1. CaNbPd6 (P4/mmm), neutral Ca vacancy, 32-atom cell: r²SCAN (remark: doubtful) density of electronic states g(E) within roughly 0.4 eV on either side of the Fermi level 0.540 states/eV per atom